Calculated properties

zinc-blende ZnS (F-43m), interstitial O, in the lowest form on its migration path by DFT (r2SCAN) (remark: not checked against measurements) -> defect relaxation volume for q = 0 11.5 Å3
amorphous indium zinc oxide with an atomic In:Zn ratio of 1:3, O atom (bonded to 1 In and 3 Zn; 2.92 Å from the defect) at an O vacancy holding one H (charge +1; as H on metal; the missing O was bonded to 3 In and 1 Zn; nearest metals Zn at 2.0 Å, In at 2.1 Å, In at 2.2 Å, In at 2.7 Å and Zn at 2.8 Å) by DFT (r2SCAN) (remark: such values missed their lab check; a learned potential made the glass) -> C_Q(¹⁷O) 3.24 MHz, asymmetry parameter of the nuclear quadrupole interaction 0.36
zinc-blende GaP (F-43m), vacancy on P's site, charge +3, no free-carrier scattering, 1e20 defects/cm³, 300 K, relaxation-time approximation by PBEsol (partly with r2SCAN force constants) + T-matrix and Boltzmann transport (remark: the same calculation in r2SCAN missed its lab check on dopants that give free carriers; the defect's scattering is probably a little low; a lower structure may have been missed; this charge state may not be the stable one) -> frequency below which phonons contribute 50% of κL 1.2 THz, Λph at 50% cumulative κph 400 nm
gas-phase dissociation SiH2F(NsBu2) → SiH2F + NsBu2 by PBE0-D3(BJ)//ωB97X-D3(BJ) (remark: not checked against measurements) -> bond dissociation energy at 0 K 3.96 eV
amorphous multicomponent oxide with In, Ga and Zn cations in a mole ratio of 3:1:2, Zn atom (bonded to 4 O; to 5 O without the defect; 3.61 Å from the defect) at an O vacancy holding one H (charge -1; as H on metal; the missing O was bonded to 2 In, 1 Ga and 1 Zn; nearest metals Zn at 1.9 Å, Ga at 2.0 Å, In at 2.1 Å, In at 2.4 Å and Ga at 3.4 Å) by DFT (r2SCAN) (remark: such values missed their lab check; a learned potential made the glass; it may ionize in a larger cell; metals trap two of the electrons, and in HSE06 such forms are almost never as stable as charge +1) -> nuclear quadrupole coupling constant C_Q of ⁶⁷Zn 18.8 MHz, asymmetry parameter of the nuclear quadrupole interaction 0.35
amorphous In-Ga-Zn oxide (In:Ga:Zn = 3:2:1), O atom (bonded to 2 In, 1 Ga and 1 Zn; to 2 In and 1 Ga without the defect; 3.04 Å from the defect) at an O vacancy holding two H (charge 0; as two H on metals; the missing O was bonded to 2 In, 1 Ga and 1 Zn; nearest metals Zn at 1.9 Å, Ga at 2.1 Å, In at 2.5 Å, In at 3.1 Å and In at 3.6 Å) by LAK on r2SCAN geometries (remark: such values missed their lab check; a learned potential made the glass) -> C_Q(¹⁷O) 3.47 MHz
β-Si3N4(0001) surface with 6.0 NH2 and 6.0 NH groups per nm², N atom (in C6H18N3Sn; bonded to 2 C and Sn; accepting an H bond from N; one of 3 alike) of the adsorbed product of the step N-H* + Sn(NMe2)4 → N-Sn(NMe2)3* + HNMe2, coverage 0.67 per nm² by HSE06 ΔSCF on r2SCAN+rVV10 geometries (remark: its lab check passed, but had no case like this; the product may have lower forms) -> N 1s binding energy (referenced to the vacuum level of the adsorbate-free surface, calibrated to one measured line) 402.47 eV, N 1s BE shift from the substrate signal 2.03 eV
N occupying the oxygen site in amorphous 4:2:3 In-Ga-Zn oxide, at an O site originally bonded to Zn at 1.90 Å, In at 2.05 Å, In at 2.19 Å by HSE06 (relaxed in HSE06) (remark: a learned potential made the glass; not checked against measurements, and a related check on crystals missed; the RPA puts such levels lower in energy; one site in one model; may include the glass's own relaxation) -> (-1/+1) charge transition level below the CBM 0.57 eV
reaction CH3C(CH2)C(CH2)(CH3)O* → dmbd* + O* on Ru(0001), dmbd: 2,3-dimethylbutadiene by harmonic transition-state theory on optB88-vdW//rev-vdW-DF2 (remark: the same calculation in rev-vdW-DF2 missed its lab check on barriers) -> log10(k1/s⁻¹), forward step, T = 200 °C 9.1, log10(k1/s⁻¹), forward step, T = 300 °C 9.8, log10(k1/s⁻¹), forward step, T = 400 °C 10.3, log10(k_rev/s⁻¹) at 300 °C, per site at unit coverages -1.5
amorphous multicomponent oxide with In, Ga and Zn cations in a mole ratio of 10:1:1, O atom (bonded to 4 In at 2.14 to 2.40 Å), defect-free, quenched sample 2 by LAK on r2SCAN geometries (remark: such values missed their lab check; a learned potential made the glass) -> C_Q(¹⁷O) 3.38 MHz
bare a-InGaZnO4, Cl atom (bonded to Si, and to Zn of the surface) of intact adsorbed SiMe3Cl, coverage 0.86 per nm² by r2SCAN on r2SCAN+rVV10 geometries (remark: one small patch, and a learned potential made the glass; at best metastable, as a reacted form is lower) -> Cl Bader charge (ground state) -0.72 e, Bader charge of Cl with the core hole (hole charge included) -0.01 e, core-hole-induced increase in the adsorbate's Bader electron count (overestimates CT) 0.15
reaction Al(iPr-amd)Cl2* → Al(iPr-amd)Cl* + Cl* on Al/Co-terminated CoAl(110), iPr-amd: N,N'-diisopropylacetamidinate by rev-vdW-DF2 (remark: this method missed its lab check; the program warned about an electronic state) -> Ea from the adsorbed reactant 0.15 eV
bare Cu(111), reaction HfCl4 → HfCl3* + Cl* at a full inhibitor layer of pyrrole (bound by pyrrole → C4H4N* + ½ H2; 4.0 per nm²), 1.48 nm² cell by rev-vdW-DF2//r2SCAN+rVV10 (remark: not checked against measurements; the inhibitors move aside, over an unknown barrier) -> ΔE_rxn (separated reactants → adsorbed products) -0.78 eV
bare Cu2O(111), ordered monolayer of the alcohol C4H10O (R-OH → RO* + H*, R = butyl, H* on a surface anion), 4.84 molecules per nm², 3 per cell by optB88-vdW on rev-vdW-DF2 geometries (remark: this kind of calculation missed its lab check; such changes were mostly too negative; a non-stoichiometric surface may be more stable; not every molecule is bonded to the surface; protons moved, so the layer isn't quite the equation's product; includes a rearrangement of the surface) -> work function change upon coating (vacuum level shift, no band bending) -1.69 eV
chlorinated monoclinic HfO2(-111), with 2.3 terminal Cl and 6.9 bridging Cl per nm², one impact of a neutral 25 eV Ar atom, incident along the normal, aimed at a point 0.1 Å from the highest Hf atom, on a line that passes 0.10 Å from Hf at the top and 1.27 Å from O 1.5 Å below the top, slab at 0 K, depths below the host's highest atom, negative above it by r2SCAN molecular dynamics (remark: one trajectory, not a mean) -> potential energy change at 1.2 fs -0.03 eV, potential energy change at 7.1 fs 0.04 eV, potential energy change at 13 fs 0.61 eV, potential energy change at 19.1 fs 2.65 eV, potential energy change at 25.6 fs 6.40 eV, potential energy change at 35.2 fs 18.41 eV
H2* + Cl* → HCl* + H* step on the Si-terminated (111) facet of NiSi2 by r2SCAN+rVV10//rev-vdW-DF2 (remark: not checked against measurements) -> ΔrE for separately adsorbed species 0.83 eV
Ir (Fm-3m, no. 225), substitutional Pb solute on the Ir site at a coherent (111) twin boundary by DFT (r2SCAN) -> QTAIM charge of Pb in the site adjacent to the fault plane 0.81 e, nearest-neighbor distance of Pb on the site nearest the fault plane 2.784 Å, Bader charge of Pb far from the fault 0.82 e, Pb nearest-neighbour distance far from the fault plane 2.777 Å, relaxation volume at a bulk-like site far from the fault plane 7.5 Å3
Zn in place of one Al atom 4.7 Å below the Al(111) surface by rev-vdW-DF2 -> vertical position of Zn above the clean surface's outermost atoms -4.67 Å, distance of Zn from the ideal lattice position 0.03 Å, distance from the zinc atom to its nearest aluminum neighbor 2.82 Å, Bader net atomic charge Q(Zn) -0.51 e, maximal displacement magnitude among host atoms 0.01 Å
interstitial O in amorphous In-Ga-Zn oxide (In:Ga:Zn = 3:1:1), at a site where it rests at charge 0 as a peroxide ion, with O bonded to Ga at 1.95 Å, Zn at 2.14 Å, In at 2.30 Å, and O bonded to Zn at 2.09 Å, In at 2.26 Å, In at 2.43 Å, Fermi level at the conduction band minimum, against ½O2 by hybrid DFT (HSE06) (remark: a learned potential made the glass; not checked against measurements, and a related check on crystals missed; one site in one model) -> E^f (q = 0) 1.01 eV
amorphous SiOC (9 at.% C, no H, modeled as Si42C10O64), one CH4 molecule by r2SCAN on r2SCAN+rVV10 geometries (remark: not checked against measurements; the glass is a bond-switching model) -> dissolution energy at the most favourable site (referenced to the free gas, negative for binding, 5-cell median) -0.10 eV
near-interface Si dangling bond with three O neighbours in SiO2/Si(001) (model 2), 2.6 Å into the amorphous SiO2 from interface 1, total charge 0, reaction: among the atoms of Si• + HCl, a step that breaks H-Cl and Si-H and forms Si-H and Si-Cl by r2SCAN + transition-state theory with a kT/h prefactor (remark: one path at one site in one model; a more direct path may be much lower; not checked against measurements) -> log10 kf (kf in s⁻¹, ZPE-corrected) at 125 °C -2.2, log10 kf (kf in s⁻¹, ZPE-corrected) at 400 °C 4.2, log10 of the ZPE-corrected reverse rate constant in s⁻¹ at 125 °C 2.5, log10 of the ZPE-corrected reverse rate constant in s⁻¹ at 400 °C 7.0
Nb(110) whose terrace holds 7.3 F atoms per nm², etch step *NbOF2 + *F → NbOF3(g) (the Nb is an adatom, and takes F from the terrace), 1.23 nm² cell by r2SCAN+rVV10 -> ZPE(TS) − ZPE(IS) 0.00 eV, ΔZPE of reaction with the products at infinite separation 0.01 eV
gaseous Nb(NMe2)2, name: bis(dimethylamido)niobium by binary-encounter-Bethe (BEB) theory on Hartree-Fock orbitals with an ωB97M-V threshold (remark: not checked against measurements; Hartree-Fock's electronic state may differ from DFT's) -> total electron-impact ionization cross section at 50 eV 20.4 Å², total electron-impact ionization cross section at 70 eV 21.4 Å², total electron-impact ionization cross section at 100 eV 20.7 Å², total electron-impact ionization cross section at 200 eV 16.4 Å², total electron-impact ionization cross section at 500 eV 9.58 Å², total electron-impact ionization cross section at 1000 eV 5.80 Å²
hydrolysis of the Si–C bond of Si(OSiH3)(OH)2-CH3 (a low-k organosilicate cluster model) in aqueous solution, 3 further explicit waters, in pure water, associative path by PBE0-D3(BJ)/SMD//B3LYP-D4 (remark: this method missed its lab check) -> relative Gibbs energy of the pre-reactive complex (25 °C, separated reactants as zero) 8.8 kJ/mol, G_rel of the 1st intermediate (adduct, T = 25 °C, referenced to separated reactants) 100.4 kJ/mol, Gibbs free energy of TS2 (2 H transfers) relative to the separated reactants at 25 °C 104.5 kJ/mol, second-intermediate free energy referenced to the free reactants (adduct, 25 °C) 62.0 kJ/mol, Gibbs energy of the third transition state relative to the separated reactants (Si-C breaks and 2 H transfers, 25 °C) 193.4 kJ/mol, ΔGPC relative to isolated reactants (T = 25 °C) -72.5 kJ/mol
bare TiN(100) slab, MoOF4 adsorbed on a full inhibitor layer of bis(dimethylamino)dimethylsilane (bound by SiMe2(NMe2)2 → SiC4H12N* + C2H6N*; 1.1 per nm²), less one molecule per cell,, 1.78 nm² cell by rev-vdW-DF2//r2SCAN+rVV10 (remark: not checked against measurements; its electronic state is in doubt) -> energy of molecular adsorption, with negative values meaning bound -4.67 eV
one He atom on free-standing monolayer h-BN with a ten-atom hole (two fused rings) whose 8 rim atoms each carry one H, the relaxed defect's two sides differ, and one is called the upper by transition-state theory on HSE06-D3(BJ) on r2SCAN+rVV10 geometries (remark: not checked against measurements; rough, by a factor of ten or more; no tunnelling) -> log10(k/s⁻¹) for crossing the permeation barrier, per pore, from the gas at 1 bar and 25 °C 6.3, log10(k/s⁻¹) for crossing the permeation barrier, per pore, from the gas at 1 bar and 400 °C 7.2
amorphous SiO2 surface bearing 4.1 OH groups per nm², reaction O-H* + Mo(NMe2)4 → O-Mo(NMe2)3* + HNMe2 (Mo(NMe2)4 = tetrakis(dimethylamido)molybdenum) at a full inhibitor layer of (dimethylamino)trimethylsilane (bound by SiMe3(NMe2) + H* → SiC3H9* + C2H7N; 2.8 per nm²), 1.45 nm² cell, gas at 10 Pa by transition-state theory on optB88-vdW//r2SCAN+rVV10 (remark: not checked against measurements; from a constrained structure, not a true saddle; one patch of a glass that a learned potential made; the slab has a lower form; with estimated vibrations) -> log10 of the net rate per site in s⁻¹ at 150 °C, for this reaction in the absence of competing ones -27.4, log10 of the net rate per site in s⁻¹ at 250 °C, for this reaction in the absence of competing ones -23.1, log10 of the net rate per site in s⁻¹ at 350 °C, for this reaction in the absence of competing ones -20.2
Sb-doped Pd(100) (one substitutional Sb in the topmost layer) by RPBE on rescaled rev-vdW-DF2 geometries (remark: the same calculation in rev-vdW-DF2 missed its lab check on pure metals) -> formation energy of substitutional Sb at the Pd site relative to SbH3(g) − 3/2 H2(g) and Pd(s) -3.36 eV, seg. energy (ref. like site at depth 3.9 Å, negative favors this site) -0.42 eV
SiMe3(OEt) adsorbed on Si(100)-(2×1), with one OH and one H on each dimer, and every OH on the same side of the row, coverage 0.85 per nm², intact by r2SCAN+rVV10 -> net charge of the adsorbed species by Bader partitioning 0.05 e, vacuum-level change caused by the adsorbate -0.72 eV
electron-impact ion-pair formation from gas-phase WOI2 giving WI2⁺ and O⁻ by ωB97M-V//ωB97X-D3(BJ) (remark: not checked against measurements) -> thermochemical threshold at 0 K 13.91 eV
CCC adsorbed on Si-terminated MnP-type RhSi(011) (axes b < a < c) by optB88-vdW//rev-vdW-DF2 (remark: the same calculation in rev-vdW-DF2 missed its lab check) -> formation energy with CH4(g) and H2(g) as reference states 6.44 eV
gaseous SiHEt3⁺, doublet, cation of: triethylsilane by ωB97X-D3(BJ) -> Hirshfeld charge of the silicon atom 0.48 e, Hirshfeld charge of the lone H atom attached to the central Si atom -0.04 e, least positive Hirshfeld charge on one ethyl ligand 0.08 e, most positive Hirshfeld charge on one ethyl ligand 0.40 e, Hirshfeld ρs(Si) 0.19, Hirshfeld spin density on the terminal H of the central Si atom 0.02